According to rev-vdW-DF2, the reaction Ru(EtCp)2* → Ru(cyclo[C(CHCH3)CHCHCHCH])(EtCp)* + H* on Ru(0001) precovered with 7.5 O per nm² (simulation cell of 1.59 nm² in the surface plane) (remark: this method missed its lab check on clean surfaces' barriers; the barrier may be too high, as the path starts above the reactants' lowest state; any barrier to entering the layer is left out) has an apparent activation energy relative to the gas-phase reactant of -0.43 eV.

At the RPBE//rev-vdW-DF2 level, the reaction Al(CH3)3* → Al(CH3)2* + CH3* on Al/Ni-terminated NiAl(110) precovered with 3.7 (Cp) per nm² (simulation cell of 1.64 nm² in the surface plane) (remark: the barrier may be too high, as the path starts above the reactants' lowest state; the saddle has no imaginary mode on a rigid slab; the saddle is mainly another motion than the bond's breaking) shows an apparent activation energy relative to the gas-phase reactant of 1.96 eV.